1. 4H-carborundum (P63mc), substitutional Ge impurity at the C site, 4H, hexagonal C site, charge state +1, 1 unpaired electron, defect concentration 1×10²⁰ cm⁻³, free-carrier scattering neglected: PBEsol (partly with r²SCAN force constants) + T-matrix and Boltzmann transport (remark: the same calculation in r2SCAN missed its lab check on dopants that give free carriers; leaves out scattering by the defect's spin or reorientation; rough, as its electronic state depends on the k-points; sensitive to a small gap between the defect's levels) avg. phonon-defect scattering rate (ΔM only, f = 2 THz) 0.45 ns⁻¹, avg. phonon-defect scattering rate (ΔM only, f = 3 THz) 2.9 ns⁻¹, avg. phonon-defect scattering rate (ΔM only, f = 4 THz) 14 ns⁻¹, avg. phonon-defect scattering rate (ΔM only, f = 6 THz) 220 ns⁻¹, avg. phonon-defect scattering rate (ΔM only, f = 8 THz) 88 ns⁻¹, avg. phonon-defect scattering rate (ΔM only, f = 12 THz) 65 ns⁻¹